Calculated properties

* FrNa2SbS4 in I-42m, neutral Sb monovacancy (V_Sb), 32-atom cell, chemical potentials of the pure elements: HSE06 (remark: doubtful: it includes the strain energy of another functional's geometry) formation enthalpy 4.5 eV